First-principles data

We ran MACE-MPA-0 (machine-learned potential) on orthorhombic NbVB2 (niobium vanadium boride) (Amm2) and found that its volume per atom is 10.4 Å^3/atom.